r2SCAN run on Ca2O3Sr in Immm finished: formation energy = -3.11 eV/atom
r2SCAN+rVV10 with HSE06 band edges run on TiTc(110) (Pm-3m)/BaTiO3(100) (P4mm) (remark: this method failed a lab check: a barrier's change between two metals on one substrate) finished: electron barrier = 0.119 eV, hole barrier = 3.17 eV
r2SCAN run on Ru2Si/Si(001) finished: interface energy = 0.0405 J/m²
r2SCAN+rVV10 run on IrGe(001) (Pnma)/Sr3SnO(100) (Pm-3m) interface finished: work of separation = 2.05 J/m², shortest distance across = 1.94 Å, contact potential = 1.80 eV
r2SCAN run on NbGe2/Ge(111) finished: interface energy = 1.48 J/m²
HSE06+SOC run on junction between InAs and In0.5625Ga0.4375As0.375Sb0.625 on GaSb(001) finished: electron barrier from the first layer into the second = 0.447 eV, hole barrier from the first layer into the second = -0.481 eV, calculated first layer's gap = 0.263 eV, calculated second layer's gap = 0.229 eV
r2SCAN+rVV10 run on MgO(100) (Fm-3m)/SnSe(010) (Cmcm) interface finished: work of separation = 0.507 J/m², shortest distance across = 3.06 Å, interface dipole = 0.157 eV
r2SCAN+rVV10 run on P63/mmc Zn(0001) on I-42d AgInTe2(110) (remark: this method failed a lab check: work of separation) finished: work of separation = 0.494 J/m²
r2SCAN+rVV10 with HSE06 band edges run on F-43m BeSe(110) on Pmc21 InGaN2(010) [wurtzite (10-10)] finished: valence offset (film less substrate) = 0.434 eV, conduction offset (film less substrate) = 2.17 eV
HSE06+SOC run on Zn0.1875Cd0.8125Se/Cd0.5Mg0.5S0.4375Se0.5625 on InP(001) finished: electron barrier from the first layer into the second = 0.515 eV, hole barrier from the first layer into the second = 0.637 eV, calculated first layer's gap = 1.46 eV, calculated second layer's gap = 2.61 eV
r2SCAN+rVV10 run on TaN(10-10) (P-6m2)/YAlO3(100) (Pnma) interface finished: shortest distance across = 2.09 Å, interface dipole = 0.800 eV
r2SCAN with hybrid band edges run on amorphous Ta2O5 on 4H-SiC (remark: a learned potential made the glass) finished: hole barrier = 2.08 eV
r2SCAN+rVV10 run on TiAl3(001) (I4/mmm)/ScF3(100) (Pm-3m) interface finished: shortest distance across = 1.95 Å, interface dipole = -0.372 eV
r2SCAN+rVV10 run on Mn3Ga(001) (I4/mmm)/LaMg2(100) (Fd-3m) interface finished: work of separation = 2.15 J/m², shortest distance across = 2.65 Å, contact potential = 1.24 eV
HSE06+SOC run on junction between Zn0.625Cd0.375S0.8125Se0.1875 and Cd0.5Zn0.5S on Cd0.5Zn0.5S(001) finished: electron barrier from the first layer into the second = -0.0818 eV, hole barrier from the first layer into the second = 0.180 eV, calculated first layer's gap = 2.50 eV, calculated second layer's gap = 2.60 eV
r2SCAN+rVV10 run on Ag2BaSnSe4(010) (I222)/GeSb2Te4(0001) (R-3m) interface finished: work of separation = 0.249 J/m², shortest distance across = 3.44 Å, interface dipole = 0.189 eV